Computed values

PBEsol on r²SCAN geometries run on hexagonal palladium silicide (Pd₂Si) [P-62m, no. 189], Na replacing Si (Na_Si), lowest-energy inequivalent site, rich limits bounded by the elemental phases or spontaneous vacancy formation, competing compounds not considered (remark: not checked against measurements) finished: Na impurity formation energy in the Pd-rich limit, referenced to bulk Na = 0.13 eV, Na impurity formation energy in the Si-rich limit, referenced to bulk Na = 2.42 eV
RPBE on rescaled r²SCAN geometries run on cubic ruthenium monosilicide (RuSi) [Pm-3m, no. 221], I trapped at a vacancy of Ru, I coordination: 8 Si + 6 Ru, incl. E_f of the Ru vacancy, μ_I from I2(g), μ_Ru from elemental Ru (remark: not checked against measurements) finished: dissolution energy neglecting zero-point vibrations = 8.66 eV, ΔE_sol (with r2SCAN ZPE correction) = 8.67 eV
RPBE on r²SCAN geometries run on cubic cobalt disilicide (CoSi₂) [Fm-3m, no. 225], interstitial Sb atom (Sbᵢ) (remark: not checked against measurements; a lower, disordered structure isn't counted; it pushes an atom of Co off its site) finished: dissolution energy of Sb, referenced to bulk Sb = 3.56 eV
optB86b-vdW on r²SCAN geometries run on cubic tantalum carbide (TaC) [Fm-3m, no. 225], Mg replacing Ta (Mg_Ta), chemical potentials bounded by the elemental phases or spontaneous vacancy formation, competing compounds not considered (remark: not checked against measurements) finished: Mg impurity formation energy in the Ta-rich limit, referenced to bulk Mg = 0.56 eV, Mg impurity formation energy in the C-rich limit, referenced to bulk Mg = -0.03 eV
RPBE on r²SCAN geometries run on trigonal Ni₂Al₃ [P-3m1, no. 164], Mg replacing Al (Mg_Al), lowest-energy inequivalent site, rich limits bounded by the elemental phases or spontaneous vacancy formation, competing compounds not considered (remark: not checked against measurements) finished: Mg impurity formation energy in the Ni-rich limit, referenced to bulk Mg = 0.01 eV, Mg impurity formation energy in the Al-rich limit, referenced to bulk Mg = 1.00 eV
RPBE on r²SCAN geometries run on hexagonal vanadium nitride (VN) [P-6m2, no. 187], Ge replacing vanadium (Ge_V), chemical potentials bounded by the elemental phases or spontaneous vacancy formation, competing compounds not considered (remark: not checked against measurements) finished: Ge impurity formation energy in the V-rich limit, referenced to bulk Ge = 5.36 eV, Ge impurity formation energy in the N-rich limit, referenced to bulk Ge = 3.42 eV
HSE06 on r²SCAN geometries run on interstitially incorporated Ir in amorphous Hf₂Si₂O₅N₂, in charge state +3, EF = (E_VBM + E_CBM)/2, averaged over the most favourable site per cell (remark: not checked against measurements; a learned potential made the glass) finished: solution energy (atomic Ir reference) = -2.18 eV
PBEsol on r²SCAN geometries run on cubic tantalum (Ta) [Im-3m, no. 229], Bi at a substitutional site (Bi_Ta) (remark: not checked against measurements) finished: dissolution energy of Bi, referenced to bulk Bi = 0.84 eV
r²SCAN run on NbC [Fm-3m], Sb on Nb's site, rich limits set by the pure elements or spontaneous vacancies, ignoring other compounds (remark: not checked against measurements) finished: Sb impurity formation energy in the Nb-rich limit, referenced to bulk Sb = 4.78 eV, Sb impurity formation energy in the C-rich limit, referenced to bulk Sb = 4.72 eV
optB86b-vdW on r²SCAN geometries run on hexagonal tantalum diboride (TaB₂) [P6/mmm, no. 191], interstitial W atom (Wᵢ) (remark: not checked against measurements; it pushes an atom of B off its site) finished: dissolution energy of W, referenced to bulk W = 9.96 eV
PBEsol on r²SCAN geometries run on an extra Ru atom in amorphous Sc2O3, charge +4, Fermi level at mid-gap, mean over cells' lowest sites (remark: not checked against measurements; a learned potential made the glass) finished: dissolution energy relative to bulk Ru = 3.83 eV, solution energy (atomic Ru reference) = -3.94 eV
PBEsol on r²SCAN geometries run on TiTaN2 [I41/amd], In on Ti's site, an ordered alloy (remark: not checked against measurements) finished: defect formation energy of dissolved In, chemical potentials fixed by bulk In and bulk Ti = 5.99 eV
r²SCAN run on hexagonal tungsten carbide (WC) [P-6m2, no. 187], Rh replacing W (Rh_W), chemical potentials bounded by the elemental phases or spontaneous vacancy formation, competing compounds not considered (remark: not checked against measurements) finished: Rh impurity formation energy in the W-rich limit, referenced to bulk Rh = 2.18 eV, Rh impurity formation energy in the C-rich limit, referenced to bulk Rh = 1.72 eV
PBEsol on r²SCAN geometries run on tetragonal niobium trialuminide (NbAl₃) [I4/mmm, no. 139], vanadium replacing Al, lowest-energy inequivalent site (remark: not checked against measurements) finished: defect formation energy of dissolved V, chemical potentials fixed by bulk V and bulk Al = 1.41 eV
r²SCAN+rVV10 on rescaled r²SCAN geometries run on tetragonal ruthenium dioxide (RuO₂) [P4₂/mnm, no. 136], interstitial F atom (Fᵢ), lowest-energy site, F referenced to gas-phase F₂ (remark: not checked against measurements; run without spin, though r2SCAN would give the crystal moments) finished: dissolution energy neglecting zero-point vibrations = 1.55 eV, ΔE_sol (with r2SCAN ZPE correction) = 1.59 eV
optB86b-vdW on r²SCAN geometries run on Nb4N3 [I4/mmm], Os on N's site, the lowest of the inequivalent sites (remark: not checked against measurements) finished: Os impurity formation energy, referenced to bulk Os and N₂ = 8.25 eV
PBEsol on r²SCAN geometries run on an extra Ni atom in amorphous ZnSnO3, charge +3, Fermi level at mid-gap, mean over cells' lowest sites (remark: not checked against measurements; a learned potential made the glass; charge or spin leaves the guest in some cells; this method may prefer other sites) finished: dissolution energy relative to bulk Ni = -0.27 eV, solution energy (atomic Ni reference) = -5.73 eV
r²SCAN run on hexagonal molybdenum phosphide (MoP) [P-6m2, no. 187], Mn replacing P (Mn_P), chemical potentials bounded by the elemental phases or spontaneous vacancy formation, competing compounds not considered (remark: not checked against measurements) finished: Mn impurity formation energy in the Mo-rich limit, referenced to bulk Mn = 1.64 eV, Mn impurity formation energy in the P-rich limit, referenced to bulk Mn = 3.05 eV
optB86b-vdW on r²SCAN geometries run on tetragonal iridium oxide (IrO₂) [P4₂/mnm, no. 136], Ga replacing O (Ga_O), chemical potentials bounded by the elemental phases or spontaneous vacancy formation, competing compounds not considered (remark: not checked against measurements) finished: Ga impurity formation energy in the Ir-rich limit, referenced to bulk Ga = 2.99 eV, Ga impurity formation energy in the O-rich limit, referenced to bulk Ga = 4.41 eV
HSE06 on r²SCAN geometries run on additional cobalt atom in an amorphous Si-rich SiN:H matrix with 13 atomic percent hydrogen, in charge state +2, EF = (E_VBM + E_CBM)/2, averaged over the most favourable site per cell (remark: not checked against measurements; the glass is a bond-switching model; charge or spin leaves the guest in some cells; the glass settled further in some cells; this method may prefer other sites) finished: solution energy (atomic Co reference) = -0.59 eV
r²SCAN run on Ta2C [P-3m1], Bi on Ta's site (remark: not checked against measurements) finished: defect formation energy of dissolved Bi, chemical potentials fixed by bulk Bi and bulk Ta = 5.55 eV
r²SCAN run on an extra Ir atom in densified amorphous SiO2, charge +1, Fermi level at mid-gap, mean over cells' lowest sites (remark: not checked against measurements; the glass is a bond-switching model) finished: dissolution energy relative to bulk Ir = 5.65 eV, solution energy (atomic Ir reference) = -1.46 eV
r²SCAN on r²SCAN+rVV10 geometries run on amorphous Sc2O3, one H2 molecule, at one cell's lowest site, centred 2.25 Å from the nearest atom of the undisturbed glass, closest contact H to O 2.06 Å (remark: not checked against measurements; a learned potential made the glass; for the intact gas, which may also react with the glass) finished: solution energy (relative to the free gas, negative if bound) = 0.23 eV
optB86b-vdW on r²SCAN geometries run on cubic hafnium carbide (HfC) [Fm-3m, no. 225], Au replacing Hf (Au_Hf), chemical potentials bounded by the elemental phases or spontaneous vacancy formation, competing compounds not considered (remark: not checked against measurements) finished: Au impurity formation energy in the Hf-rich limit, referenced to bulk Au = 6.45 eV, Au impurity formation energy in the C-rich limit, referenced to bulk Au = 5.04 eV
RPBE on r²SCAN geometries run on ZrSi2 [Cmcm], Ga on Si's site, the lowest of the inequivalent sites (remark: not checked against measurements) finished: defect formation energy of dissolved Ga, chemical potentials fixed by bulk Ga and bulk Si = -0.06 eV
PBE0-D3(BJ) on r²SCAN+rVV10 geometries run on amorphous LaAlO3, one H2 molecule, at one cell's lowest site, centred 2.38 Å from the nearest atom of the undisturbed glass, closest contact H to O 2.18 Å (remark: not checked against measurements; a learned potential made the glass; a lower site may be missing) finished: solution energy (relative to the free gas, negative if bound) = -0.01 eV
PBEsol on r²SCAN geometries run on an extra Al atom in amorphous Ta36Si14N50, relaxed from the largest voids, mean over sites (remark: not checked against measurements; a learned potential made the glass; the glass settled further at some sites; an estimate, as the glass settled further at some sites) finished: dissolution energy relative to bulk Al = -0.59 eV
HSE06 on r²SCAN geometries run on an extra Ir atom in borosilicate glass with four B to 15 Si, charge +3, Fermi level at mid-gap, mean over cells' lowest sites (remark: not checked against measurements; the glass is a bond-switching model) finished: solution energy (atomic Ir reference) = 4.43 eV
RPBE on r²SCAN geometries run on tetragonal Ru₂Al₃ [I4/mmm, no. 139], Li replacing Al (Li_Al), lowest-energy inequivalent site, rich limits bounded by the elemental phases or spontaneous vacancy formation, competing compounds not considered (remark: not checked against measurements) finished: Li impurity formation energy in the Ru-rich limit, referenced to bulk Li = 0.30 eV, Li impurity formation energy in the Al-rich limit, referenced to bulk Li = 1.42 eV
r²SCAN+rVV10 on rescaled r²SCAN geometries run on hexagonal niobium diboride (NbB₂) [P6/mmm, no. 191], Cl trapped at a vacancy of B, Cl 1-fold coordinated to B, vacancy creation included, Cl from HCl precursor giving off H₂, B removed to its elemental phase (remark: not checked against measurements; the real crystal is probably full of vacancies, unlike this ideal one) finished: dissolution energy neglecting zero-point vibrations = 8.94 eV, ΔE_sol (with r2SCAN ZPE correction) = 8.95 eV
r²SCAN run on cubic titanium nitride (TiN) [Fm-3m, no. 225], interstitial Sb atom (Sbᵢ) (remark: not checked against measurements; it pushes an atom of N off its site) finished: dissolution energy of Sb, referenced to bulk Sb = 14.74 eV
PBEsol on rescaled r²SCAN geometries run on hexagonal Ta₂AlC [P6₃/mmc, no. 194], interstitial B atom (Bᵢ), most stable site, B replaces C and kicks it off its lattice site, B bonded to 6 Ta, displaced C off-lattice, B from B₂H₆ releasing H₂ (remark: not checked against measurements; the lowest interstitial has a host atom off its site, which may take a high barrier to reach; in the undisturbed crystal it would dissolve less, bind to vacancies more strongly and perhaps move faster) finished: dissolution energy neglecting zero-point vibrations = 1.23 eV, ΔE_sol (with r2SCAN ZPE correction) = 0.93 eV